First-principles data

Crystal; Symmetry; Functional; Remark; Formation energy per atom [eV atom⁻¹]
ordered CaSb₁.₅As₀.₅P; P1, #1; PET-OMat-S (machine-learned potential); -; -0.4
Li₄PtO₄; I4/m, #87; HSE06; doubtful: it relaxed to a cell whose proportions differ from the given one's by over 8%; -1.4